Calculated properties

The etch step (*O)3Si(OCH3) + H2O(g) → (*O)3Si(OH) + CH3OH(g) (H2O replacing OCH3) on α-cristobalite SiO2(101) with a surface OCH3 density of 4.9 nm⁻² (1.63 nm² cell) was studied in transition-state theory on r2SCAN+rVV10 (remark: this method missed its lab check on barriers), where its log10 of the rate of crossing the barrier in s⁻¹ (from the gas at 1 Torr, per free site, 25 °C) equals -15.4, its log10 of the rate of crossing the barrier in s⁻¹ (from the gas at 1 Torr, per free site, 250 °C) equals -8.1, its log10 of the rate of crossing the barrier in s⁻¹ (from the gas at 1 Torr, per free site, 600 °C) equals -4.1, its log10 of the rate constant of crossing the barrier in s⁻¹ (from the adsorbed state, 25 °C) equals -13.0, its log10 of the rate constant of crossing the barrier in s⁻¹ (from the adsorbed state, 250 °C) equals -2.8 and its log10 of the rate constant of crossing the barrier in s⁻¹ (from the adsorbed state, 600 °C) equals 2.6.